Calculations on monoclinic MnVAs₂Br₂ (Pm) (at a pressure of 1 GPa) with DFT (PBE) yield a calculated E_gap of 0.0 eV.